Sn4ZnPd3Ca2 (P-4m2); r2SCAN; free-carrier plasma energy without interband screening 5.31 eV; lowest of the three principal unscreened plasma energies 4.60 eV; position of the lowest plasmon resonance 12.42 eV; −Re(ε)/Im(ε) at a wavelength of 633 nm 0.87; solar absorptance at zero transmittance 35 %; VLT (10 nm film) 45 %
Hf2AlN MAX phase (P63/mmc); r2SCAN; free-carrier plasma energy without interband screening 4.44 eV; lowest of the three principal unscreened plasma energies 3.91 eV; position of the lowest plasmon resonance 15.44 eV; solar absorptance at zero transmittance 47 %; VLT (10 nm film) 27 %; width of the hyperbolic frequency range 0.00 eV
BiInPd5 (P4/mmm); r2SCAN; free-carrier plasma energy without interband screening 3.77 eV; lowest of the three principal unscreened plasma energies 3.36 eV; position of the lowest plasmon resonance 9.49 eV; −Re(ε)/Im(ε) at a wavelength of 633 nm 0.62; solar absorptance at zero transmittance 34 %; VLT (10 nm film) 23 %
Ca2RhPd3Ga4 (P-4m2); r2SCAN; free-carrier plasma energy without interband screening 4.61 eV; lowest of the three principal unscreened plasma energies 4.18 eV; position of the lowest plasmon resonance 12.79 eV; −Re(ε)/Im(ε) at a wavelength of 633 nm 0.80; solar absorptance at zero transmittance 30 %; VLT (10 nm film) 32 %
Ca2IrC (P4/mmm); r2SCAN; free-carrier plasma energy without interband screening 4.17 eV; lowest of the three principal unscreened plasma energies 2.07 eV; position of the lowest plasmon resonance 13.53 eV; solar absorptance at zero transmittance 58 %; VLT (10 nm film) 57 %; width of the hyperbolic frequency range 0.00 eV
Au3Y4Ge (Pmm2); r2SCAN; free-carrier plasma energy without interband screening 3.02 eV; lowest of the three principal unscreened plasma energies 1.28 eV; position of the lowest plasmon resonance 12.84 eV; −Re(ε)/Im(ε) at a wavelength of 633 nm 0.29; solar absorptance at zero transmittance 44 %; VLT (10 nm film) 36 %
ordered La2ZnGa0.5Al0.5 (R-3m); r2SCAN; free-carrier plasma energy without interband screening 2.93 eV; lowest of the three principal unscreened plasma energies 2.83 eV; position of the lowest plasmon resonance 11.99 eV; −Re(ε)/Im(ε) at a wavelength of 633 nm 0.10; solar absorptance at zero transmittance 39 %; VLT (10 nm film) 18 %
ZnRh6Y5 (Immm); r2SCAN; free-carrier plasma energy without interband screening 3.67 eV; lowest of the three principal unscreened plasma energies 3.29 eV; position of the lowest plasmon resonance 11.81 eV; −Re(ε)/Im(ε) at a wavelength of 633 nm 0.35; solar absorptance at zero transmittance 41 %; VLT (10 nm film) 39 %
CuSe2 (Pnnm); r2SCAN; free-carrier plasma energy without interband screening 4.71 eV; lowest of the three principal unscreened plasma energies 4.24 eV; position of the lowest plasmon resonance 19.46 eV; solar absorptance at zero transmittance 52 %; VLT (10 nm film) 49 %; width of the hyperbolic frequency range 0.00 eV; vs lab value: CuSe2 (phase not stated): plasma energy = 5.4 eV (approximate, free-carrier part with interband transitions removed, reflectivity Drude-oscillator fit)
InBi3 (C222); r²SCAN+rVV10; free-carrier plasma energy without interband screening 7.26 eV; lowest of the three principal unscreened plasma energies 6.99 eV; position of the lowest plasmon resonance 13.41 eV; −Re(ε)/Im(ε) at a wavelength of 633 nm 1.8; solar absorptance at zero transmittance 16 %; VLT (10 nm film) 20 %
V2TiB (Cmcm); r2SCAN; free-carrier plasma energy without interband screening 2.75 eV; lowest of the three principal unscreened plasma energies 2.35 eV; position of the lowest plasmon resonance 20.86 eV; solar absorptance at zero transmittance 42 %; VLT (10 nm film) 19 %; width of the hyperbolic frequency range 0.00 eV
Y2MgSn (P4/mmm); r2SCAN; free-carrier plasma energy without interband screening 3.60 eV; lowest of the three principal unscreened plasma energies 3.00 eV; position of the lowest plasmon resonance 13.01 eV; solar absorptance at zero transmittance 49 %; VLT (10 nm film) 29 %; width of the hyperbolic frequency range 0.00 eV